Simulation summary

Experiment gives unstrained Zn3In2O6 (lamellar, wurtzite-type ZnO slabs interspersed with InO3 lamella, R-3m) a band gap of 2.6 eV. Zn3In2O6 [R3m] (-1.5% biaxial strain in the (0001) plane) was studied in optB88-vdW, where its calculated direct band gap equals 0.742 eV.